Ta (space group P42/mnm), interstitial S, under 1 bar of S2, if no compound forms | PBEsol on rescaled r2SCAN geometries (remark: not checked against measurements; beyond the dilute limit, so only a formal value) | log10 of the solubility in S atoms per host atom (100 °C): 13.5 | log10 of the solubility in S atoms per host atom (400 °C): 4.9 | log10 of the solubility in S atoms per host atom (800 °C): 1.0